{"compound": "orthorhombic CoV5", "space_group": "Cmmm, orthorhombic", "method": "hybrid DFT (HSE06)", "D(E) averaged from about 0.2 eV below to about 0.2 eV above EF [states/eV per atom]": 0.579}
{"compound": "rhombohedral Al4C3", "space_group": "R-3m", "system": "Ag substituting for Al (site 1 of 2), 1 in 16", "method": "DFT (r2SCAN)", "remark": "doubtful: the moment doesn't fit the electron count, so bands are partly filled on this k-mesh", "net μ_spin per cell [Bohr magnetons]": 0.625, "maximum local spin moment [Bohr magnetons]": 0.112}
{"compound": "tetragonal GaMnNi2", "space_group": "I4/mmm, tetragonal", "method": "PBEsol+SOC", "magnetic moment per atom [μB/atom]": 1.00, "measured": "GaMnNi2 (phase not stated): saturation moment per atom 1.04 μB (ground-state moment)"}
{"compound": "tetragonal GeTiV", "space_group": "P4/nmm, tetragonal", "system": "(001)-oriented surface, thickness t = 14.0 Å", "method": "DFT (PBEsol)", "magnetic moment per atom [μB/atom]": 0.17}
{"compound": "orthorhombic As2Mn7P2", "space_group": "Amm2, orthorhombic", "method": "PET-OMat-S (machine-learned potential)", "compression modulus [GPa]": 127}
{"compound": "trigonal Al2C2TaTi3", "space_group": "P3m1, trigonal", "system": "(11-20)-oriented surface, thickness t = 6.1 Å", "method": "hybrid DFT (HSE06)", "work function [eV]": 3.25}
{"compound": "BaCo2F6", "space_group": "P-31m", "system": "(11-20) surface, 10.6 Å film", "method": "hybrid DFT (HSE06)", "valence band maximum below the vacuum level [eV]": 6.86}
{"compound": "In3AlP3As", "space_group": "Amm2", "method": "MS2", "computed band gap Eg [eV]": 1.08}
{"compound": "VW3N4", "space_group": "Pmm2", "method": "r²SCAN+SOC", "D(E) averaged from about 0.4 eV below to about 0.4 eV above EF [states/eV per atom]": 0.510}
{"compound": "AuAsO3", "space_group": "C2/m", "system": "(100) surface, 9.7 Å film", "method": "rVV10", "remark": "doubtful: it includes the strain energy of another functional's geometry", "γ_surf [J/m2]": 0.70}
{"compound": "trigonal AlAs4In5P2", "space_group": "P3m1, trigonal", "method": "r²SCAN+rVV10", "computed widest gap in the density of states around EF [eV]": 0.598, "computed E_LUMO − E_HOMO [eV]": 0.598}
{"compound": "padmaite (BiPdSe)", "system": "(001)-oriented surface, thickness t = 12.8 Å", "method": "r²SCAN+SOC", "work function [eV]": 4.60}
{"compound": "hexagonal AuC2SnZr4", "space_group": "P-6m2, hexagonal", "system": "substitutional platinum impurity at the gold site (PtAu), 1 of 4 replaced", "method": "r²SCAN+SOC", "remark": "doubtful: it includes the strain energy of another functional's geometry", "ΔE_sub [eV]": -0.35}
{"compound": "tetragonal TaW6", "space_group": "I4/mmm, tetragonal", "method": "PET-OMAD-S (machine-learned potential)", "lowest optical phonon frequency at Γ (imaginary shown as negative) [cm^-1]": 74.98}
{"compound": "tetragonal CuPd8", "space_group": "I4/mmm, tetragonal", "system": "(110)-oriented surface, thickness t = 5.8 Å", "method": "DFT-LDA", "work function [eV]": 5.40}
{"compound": "monoclinic Pt3S3Se2Te", "space_group": "Cm, monoclinic", "method": "r²SCAN+D3(BJ)", "cell volume per atom [Å^3/atom]": 20.3}